First-principles data

bixbyite In<sub>2</sub>O<sub>3</sub>, Ni on the In site, S6-symmetric In site, charge -1, 2 unpaired electrons, no free-carrier scattering, 1e20 defects/cm³ | r2SCAN + T-matrix and Boltzmann transport (remark: this method missed its lab check on dopants that give free carriers; leaves out scattering by the defect's spin or reorientation) | average phonon-defect scattering rate at 0.5 THz due to the mass difference only: 0.0037 ns⁻¹ | average phonon-defect scattering rate at 1 THz due to the mass difference only: 0.057 ns⁻¹ | average phonon-defect scattering rate at 1.5 THz due to the mass difference only: 0.29 ns⁻¹ | average phonon-defect scattering rate at 2 THz due to the mass difference only: 0.98 ns⁻¹ | average phonon-defect scattering rate at 3 THz due to the mass difference only: 9.7 ns⁻¹ | average phonon-defect scattering rate at 4 THz due to the mass difference only: 22 ns⁻¹
zinc-blende BP in F-43m, H on P's site, charge -1, 1 unpaired electron, H relaxed off the site, no free-carrier scattering, 1e20 defects/cm³ | r2SCAN + T-matrix and Boltzmann transport (remark: this method missed its lab check on dopants that give free carriers; leaves out scattering by the defect's spin or reorientation) | average phonon-defect scattering rate at 1.5 THz due to the mass difference only: 0.031 ns⁻¹ | average phonon-defect scattering rate at 2 THz due to the mass difference only: 0.096 ns⁻¹ | average phonon-defect scattering rate at 3 THz due to the mass difference only: 0.46 ns⁻¹ | average phonon-defect scattering rate at 4 THz due to the mass difference only: 1.4 ns⁻¹ | average phonon-defect scattering rate at 6 THz due to the mass difference only: 6.7 ns⁻¹ | average phonon-defect scattering rate at 8 THz due to the mass difference only: 26 ns⁻¹
ZnInGaO<sub>4</sub> in R3m, Mn on the Ga site, ordered model, neutral, 4 unpaired electrons, 1e20 defects/cm³ | r2SCAN + T-matrix and Boltzmann transport (remark: this method missed its lab check; leaves out scattering by the defect's spin or reorientation; the real, disordered material conducts heat much less well) | average phonon-defect scattering rate at 0.5 THz due to the mass difference only: 0.00026 ns⁻¹ | average phonon-defect scattering rate at 1 THz due to the mass difference only: 0.0042 ns⁻¹ | average phonon-defect scattering rate at 1.5 THz due to the mass difference only: 0.024 ns⁻¹ | average phonon-defect scattering rate at 2 THz due to the mass difference only: 0.062 ns⁻¹ | average phonon-defect scattering rate at 3 THz due to the mass difference only: 0.12 ns⁻¹ | average phonon-defect scattering rate at 4 THz due to the mass difference only: 0.57 ns⁻¹
beta-Ga<sub>2</sub>O<sub>3</sub>, Si on the O site, threefold (two tetrahedral Ga neighbors) O site, neutral, Si relaxed off the site, 1e20 defects/cm³ | HSE06 (partly with r2SCAN force constants) + T-matrix and Boltzmann transport (remark: the same calculation in r2SCAN missed its lab check; the longest shear waves are probably too slow) | average phonon-defect scattering rate at 1 THz due to the mass difference only: 0.0022 ns⁻¹